crystal	method	result
the gas-phase protolysis Ru(NH2)2Cl2 + NH3 → Ru(NH2)3Cl + HCl	ωB97X-D3(BJ)	R_Ru–Cl (reacting bond in reactant 1) 2.22 Å; Ru–Cl Mayer bond order in the first reactant (reacting bond) 0.92; net charge on the Ru atom in reactant 1 by Hirshfeld partitioning 0.57 e; d(H–N) of the reacting bond in the second reactant 1.01 Å; Mayer bond order of the reacting H-N bond in the second reactant 1.00
vapor-phase conversion of RuCl₂(CO)₃ and SiCl₃ into RuCl(CO)₃ and SiCl₄ by an abstraction mechanism	ωB97X-D3(BJ)	R_Ru–Cl (reacting bond in reactant 1) 2.31 Å; Ru–Cl Mayer bond order in the first reactant (reacting bond) 0.95; net charge on the Ru atom in reactant 1 by Hirshfeld partitioning 0.39 e